First-principles data

At the LDA level, AgAu₃Cu₂Ga₄ [Amm2, no. 38] shows a density of states within about 0.4 eV of the Fermi level of 0.293 states/eV per atom.